DFT results

compound	method	remark	mean coordination of the cations	mean bond length [Å]	formation energy [eV/atom]
amorphous Ga0.5Si0.3W0.2O1.95	r²SCAN+rVV10	a learned potential made the glass	4.37	1.797	-2.30